Calculated properties

## Ti2FeGa in P4/mmm
r2SCAN results
reflectance at 450 nm: 50 %
reflectance at 550 nm: 51 %
reflectance at 633 nm: 53 %
reflectance at 650 nm: 53 %